DFT results

BEEF-vdW predicts that As1 Ca2 Cl1 I2 Mg1 (#6) has a computed band gap of 1.23 eV.
HSE12s gives Ir1 Pt1 W2 (#65) a computed band gap of 0.00 eV.